HfTiSnS6 in R3 by MACE-MPA-0+D3(BJ) (machine-learned potential) (remark: doubtful: it relaxed to a cell whose proportions differ from the given one's by over 8%) -> volume 20.8 Å³ per atom
AmOI, 2D sheet by PBEsol -> highest spin moment of any atom 5.321 Bohr magnetons
RhSn2 in #62 by MACE-MPA-0 (machine-learned potential) -> bulk modulus B 94 GPa
Rh5Co in #10, ↑↑↓ by MS-B86bl -> calculated VBM–CBM gap 0.00 eV
ScIn2SiS2 in #15, P = 1 GPa by SOGGA11 -> volume 21.5 Å³ per atom
C13H10N4Te5 in C2 by r2SCAN+D3(BJ) -> crystal density 3.031 g/cm³, average nearest-neighbor distance 1.298 Å, unit cell dimension a 19.31 Å, lattice parameter b 6.644 Å, unit-cell parameter c 7.855 Å, β (conventional cell) 110.7 °
MgHgS2 in #11 by r2SCAN+rVV10 -> mh* (harmonic average over directions) 0.462 m_e
Ca4CoNi3Ga8 in #8, in the Ba4CoNi3Ga8 lattice by HSEsol -> calculated VBM–CBM gap 0.00 eV